First-principles data

Q: What does transition-state theory on r2SCAN+rVV10 give for the reaction benzotriazole → C6H4N3* + H* (by C-H scission) on clean W(110) (lateral cell area 1.13 nm², under 10 Pa of gas) (remark: this method missed its lab check on sticking probabilities; assumes that the H is carried off; with estimated vibrations)?
A: The log10 of the net rate per site in s⁻¹, ignoring competing reactions (150 °C) is 4.4, the log10 of the net rate per site in s⁻¹, ignoring competing reactions (250 °C) is 4.3, the log10 of the net rate per site in s⁻¹, ignoring competing reactions (350 °C) is 4.3 and the log10 of the net rate per site in s⁻¹, ignoring competing reactions (450 °C) is 4.3.

Task: estimate the transition-state theory on r2SCAN+rVV10 result for the reaction Ru(tmm)(CO)3 → Ru(tmm)(CO)2* + CO (Ru(tmm)(CO)3 = tricarbonyl(trimethylenemethane)ruthenium) at a full inhibitor layer of butylamine (bound by BuNH2 → C4H11N*; 1.7 per nm²) on amorphous Si₃N₄ film surface with NH₂ and NH site densities of 4.3 and 4.3 nm⁻², respectively (lateral cell area 1.16 nm², under 10 Pa of gas) (remark: not checked against measurements; an unconfirmed saddle; its edge-sharing tetrahedra may be unusually reactive; one patch of a glass that a learned potential made; the reference layer relaxed to a lower form; the slab has a lower form; with estimated vibrations).
Answer: log10 of the net rate per site in s⁻¹, ignoring competing reactions (150 °C) -14.0, log10 of the net rate per site in s⁻¹, ignoring competing reactions (250 °C) -11.4 and log10 of the net rate per site in s⁻¹, ignoring competing reactions (350 °C) -9.6